## Al vacancy near the heterointerface of Al0.5Ga0.5N grown pseudomorphically on GaN(0001), Al0.5Ga0.5N side of interface 2, which is the N-polar (000-1) face of GaN, 3.5 Å in, 4 N nearest neighbours
TASK results
remark: one site in one model; a metastable level in HSE06; the defect moves or rebonds away from this site; not converged with the cell's size; the same calculation in HSE06 missed its lab check
defect transition level (+3/+2) above EV of GaN: 0.39 eV